Calculated properties

Within r2SCAN+rVV10, a single Sb adatom on clean Si(100)-p(2×2) with buckled dimers (no reaction with the surface) (remark: this method missed its lab check; the intact adatom is only metastable) is found to have a binding energy against the free atom (positive if bound) of 3.00 eV.
a single Rh adatom on α-cristobalite SiO2(101) with 4.9 NH2 per nm² (no reaction with the surface) was studied in PBEsol (remark: the same calculation in r2SCAN+rVV10 missed its lab check; the surface is metastable, as it has a lower form), where its binding energy against the free atom (positive if bound) equals 2.98 eV.